Simulation summary

Formula & Symmetry & Theory & Result \\
\hline
NiCoPuO6 & P-31c & r2SCAN+U & in-plane (ab) electron effective mass 9.7 mₑ; electron effective mass along c 10 mₑ \\
orthorhombic Bi$_2$OSe$_2$ & Ibam, #72 & r2SCAN meta-GGA & m$_e$* along a 0.19 mₑ; electron mass parallel to the b-axis 0.53 mₑ; electron effective mass along c 0.53 mₑ \\
monoclinic Rb$_3$Y$_2$InO$_6$ (rubidium yttrium indium oxide) & C2/m, #12 & r2SCAN meta-GGA & electron effective mass at 2° from the normal to the ab plane 0.49 mₑ; m$_e$* perpendicular to that axis 0.39 mₑ \\
orthorhombic BaPbS$_2$O$_8$ & Pmc2$_1$, #26 & r2SCAN meta-GGA & electron effective mass along c 0.75 mₑ; m$_e$* along a 0.81 mₑ; electron mass parallel to the b-axis 4.8 mₑ \\
monoclinic CuCdBr$_4$ (copper cadmium bromide) & P2$_1$/c, #14 & r2SCAN+rVV10 & electron effective mass at 25° from the normal to the bc plane 7.1 mₑ; electron mass 5° off the [10$\bar{1}$] direction 19 mₑ; electron mass parallel to the b-axis 20 mₑ \\
monoclinic Ce$_4$B$_4$I$_5$ & C2/m, #12 & r2SCAN+rVV10 & electron mass parallel to the b-axis 0.094 mₑ; electron effective mass along c 3.8 mₑ \\
triclinic C$_{10}$H$_7$Cl$_2$NO & P$\bar{1}$, #2 & r2SCAN+rVV10 & electron effective mass at 8° from the normal to the ab plane 5.5 mₑ; electron mass 8° off the [110] direction 14 mₑ; electron mass 10° off the [1$\bar{1}$0] direction 24 mₑ \\
monoclinic CrMgSiO$_5$ & C2/c, #15 & r2SCAN+U & electron effective mass m$_e$* at 6° from c 0.54 mₑ; electron effective mass at 6° from the normal to the bc plane 1.4 mₑ \\